Cu3SiSe4 in I-42m; r²SCAN; electric field gradient V_zz at Si: 0.00 ×10²¹ V/m²; electric field gradient V_zz at Se: 23.5 ×10²¹ V/m²; selenium electric field gradient (EFG) asymmetry parameter: 0.02
Ca3Al2 in C2/c; r²SCAN; electric field gradient V_zz at Al: -1.66 ×10²¹ V/m²; aluminum electric field gradient (EFG) asymmetry parameter: 0.89; abs(C_Q) for Al: 5.89 MHz; highest zero-field quadrupole resonance frequency of the Al nuclei: 1.59 MHz